Computed values

optPBE-vdW run on AgCo3Cu2 (P3m1, No. 156), (11-20) face, slab thickness = 7.7 Å finished: near-Fermi-level density of states (DOS, window half-width ≈ 0.2 eV) = 0.876 states/eV per atom, spin polarisation of the electronic states near the Fermi level = -59.00 %, largest single-site spin moment (m_max) = 1.829 Bohr magnetons
DFT (PBEsol) run on ZnGa4Al5 (P-1), Ge substituting for Ga (site 2 of 2), 1 in 20 finished: near-Fermi-level density of states (DOS, window half-width ≈ 0.4 eV) = 0.368 states/eV per atom
HSE06 hybrid DFT run on BeSb2Sn (I-42d, No. 122) finished: calculated Eg (direct) = 0.820 eV
r²SCAN+SOC run on AgF4Mg (P21/c, No. 14), (0 0 1) face, slab thickness = 5.4 Å finished: electron work function = 7.10 eV
SCAN run on CrHf2In (P4/mmm, No. 123) finished: near-Fermi-level density of states (DOS, window half-width ≈ 0.4 eV) = 0.639 states/eV per atom
r2SCAN meta-GGA run on NSc2Sn2Ti2 (I4/mmm, No. 139) finished: E_form = -1.06 eV atom⁻¹
DFT (PBEsol) run on Co2SiZn, (110) thin film, thickness t ≈ 11 Å (ordered-cell indices), Ni substitution at the outermost Co sites finished: mean nearest-neighbour distance = 2.352 Å, z_max − z_min of the atomic positions = 9.778 Å, nearest-neighbor distance between a substituted site and the rest of the film = 2.273 Å
BEEF-vdW run on C2OTi3 (C2/m, No. 12), (0 1 0) face, slab thickness = 9.1 Å finished: near-Fermi-level density of states (DOS, window half-width ≈ 0.2 eV) = 0.499 states/eV per atom
GW (G₀W₀@r²SCAN) run on F4O2Rb2Te (C2/m, No. 12), (1 1 0) face, slab thickness = 10.4 Å (remark: doubtful) finished: calculated band gap Eg = 7.45 eV
DFT (PBEsol) run on CoFeMn8Pt6 (Fmmm, No. 69) (remark: not the ground state) finished: cell volume per atom = 13.6 Å³ per atom
DFT (PBEsol) run on AuCa4Pt (P4/mmm, No. 123), (1 0 1) face, slab thickness = 8.1 Å finished: electron work function = 2.79 eV
DFT (PBEsol) run on AuCsSe3U (Cmcm, No. 63), (1 1 0) face, slab thickness = 8.0 Å finished: mean nearest-neighbour distance = 2.713 Å, separation of the film's two opposite outermost atomic planes = 6.749 Å, shortest interatomic distance d_min = 2.449 Å
TM run on Ba3Pd2Ag7 (C2/m), neutral Ag interstitial, 36-atom cell, from the pure elements (remark: doubtful: it includes the strain energy of another functional's geometry) finished: energy of formation = 1.79 eV
r2SCAN meta-GGA run on Al5Co2PtRu2 (P4mm, No. 99), neutral V_{Al} (site 1 of 5), 40 atoms per supercell (remark: doubtful) finished: total magnetization of the cell = 1.624 Bohr magnetons
HSE06 hybrid DFT run on CClO2Pb (C2/m, No. 12), (1 1 0) face, slab thickness = 4.1 Å finished: E_surf = 0.09 J m-2
MACE-MPA-0 (machine-learned potential) run on Ag9Cu (P4/mmm, No. 123) finished: cell volume per atom = 17.4 Å³ per atom